monoclinic HfO₂ [P2₁/c], Sn–Si defect pair (Sn_Hf–Si_Hf), charge -1, spin 1/2, about C1 symmetry, nucleus: Hf with 7 O at 2.05 to 2.26 Å, 4.02 Å from the atom with the most spin
functional: DD-PBE0 on HSE06 geometries
remark: this charge is never the stable one
site spin magnetisation (Voronoi-cell integration): 0.007 electrons

Si–O bond cleavage in Si(OH)₃-OTi(OH)₃ (titanium silicate cluster model) by HF₂⁻ in aqueous solution, with 3 extra explicit water molecules and 1 M etchant, via an associative route
functional: LC-ωPBE-D3(BJ)/SMD//B3LYP-D4
remark: this method missed its lab check; the change with temperature is unreliable; the metal has fewer neighbors than in many solids, so may react far more easily than its film; the metal may hold too few waters; forms with a further bridge, which can be much lower, were left out
log10(k_Eyring/s⁻¹) per bond at 80 °C with 1 mol/L etchant: 5.9

zinc-blende InP [F-43m], Cd on In's site next to interstitial H, in its lowest form at each charge
functional: HSE06
lowest eigenvalue of the elastic dipole tensor in charge state 0 (positive for lattice expansion): 4.5 eV
median of the three elastic dipole tensor eigenvalues for the defect with charge 0 (positive when the crystal tends to expand): 4.5 eV
P1 in the 0 charge state (elastic dipole principal values ordered P1 ≥ P2 ≥ P3, positive for dilatation of the crystal): 6.0 eV

HfSiO4 [I41/amd], Ni on Hf's site
functional: DD-RSH-CAM
remark: less sure for a partly filled d or f shell; a charge may not be stable; this method missed its lab check
ε(−2/−3) − Ev: 8.72 eV
Ec − ε(−2/−3): 0.17 eV

β-Ga2O3 [C2/m], Cl on O's site next to Zn on Ga's site, in its lowest form at each charge
functional: DD-r²SCAN
remark: not checked against measurements
ε(+2/+1) − Ev: 0.77 eV
pressure coefficient of the (+2/+1) charge transition level with respect to the valence band edge: 6 meV/GPa
pressure coefficient of EC − ε(+2/+1): 39 meV/GPa

bare (110)-oriented molybdenum surface, Ni atom (bonded to 3 C, and to 4 Mo of the surface) of intact adsorbed NiCp2, surface coverage 0.89 nm⁻²
functional: RPBE ΔSCF on r²SCAN+rVV10 geometries
remark: its lab check passed, but had no case like this; partly dissociated, with a bond stretched by over 18%; its calibration, in a metal, may not carry over; at best metastable, as a reacted form is lower; less sure for a transition metal in a compound
Ni 2p3/2 BE (vs. EF, one-point calibration to experiment): 852.76 eV

hydroxylated α-Al2O3(0001), with 5.1 terminal OH and 5.1 bridging OH per nm², surface Al atom (bonded to 3 O, and to Cl of the adsorbate; 1.7 Å below the adsorbate-free surface's top heavy atom) beside reacted SiMe3Cl (split into C3H9Si (on O) and Cl (on Al)), coverage 0.73 per nm²
functional: r²SCAN ΔSCF on r²SCAN+rVV10 geometries
remark: its lab check passed, but had no case like this; other products may be lower
Al 2p3/2 binding energy shift relative to the substrate peak: 0.29 eV
initial-state contribution to the Al 2p3/2 core-level shift relative to the substrate peak: 0.08 eV
relaxation contribution to the Al 2p3/2 chemical shift with respect to the substrate peak: 0.21 eV

h-BN [P6₃/mmc], vacancy–O defect pair (v_B–O_N), at the measured lattice, charge -1, spin 1/2, about C2v symmetry, nucleus: N with 3 B at 1.44 to 1.49 Å, 2.47 Å from the atom with the most spin, mean of 2 alike
functional: HSE06
spin-up minus spin-down p occupation in the atom's PAW sphere: 0.015 electrons